Calculated properties

According to HSE06@PBE, the (110) surface plane of tetragonal RbAuO (I4/mmm, no. 139) (thickness t = 14.0 Å) has an ionization potential of 4.38 eV.